First-principles data

tetragonal InPS4 (space group No. 82), tin dopant on an indium site (SnIn); HSE06 (remark: further charges may be stable); E(+/-) - E_VBM: 1.88 eV; E_CBM - E(+/-): 1.62 eV
zinc-blende boron monoarsenide, carbon dopant on an arsenic site paired with a carbon dopant on an arsenic site (CAs–CAs); HSE06; E_bind for Fermi level at the valence band maximum (energy cost of separating the pair): 0.03 eV; E_bind for Fermi level in the middle of the gap (energy cost of separating the pair): -0.73 eV; E_bind for Fermi level at the conduction band minimum (energy cost of separating the pair): -0.73 eV; E_bind for neutral defects (energy cost of separating the pair): 0.03 eV
AlAs (aluminium arsenide), Ta(i) diffusion, charge state +2, unpaired electrons: 3; RPA+ on HSE06's orbitals (remark: If the spin changes on the way, to 1 unpaired electrons, the barrier in r2SCAN could be as low as 2.27 eV; If the spin changes on the way, to 1 unpaired electrons, the barrier in HSE06 could be as low as 2.34 eV); migration energy barrier for 3D percolation: 2.55 eV
cubic Rh2ZnGe(111) (space group No. 225), top layer a half-occupied layer of Rh, then Zn; r²SCAN; work function φ: 4.52 eV